Compound	Symmetry	System	Theory	Remark	top zone-centre optical mode [cm-1]
Rh₃PtGa₂	P2/m, No. 10	under biaxial strain of +1% in the (001) plane	r2SCAN	without LO-TO splitting	242
PdNiSi2	Pmn21	-	PBEsol	without LO-TO splitting	435
TiSi₃C₄	Pmm2, No. 25	-	GFN1-xTB (tight binding)	without LO-TO splitting	760
Ti₃C₂As	P6₃/mmc, No. 194	-	PET-OMat-S (machine-learned potential)	without LO-TO splitting	642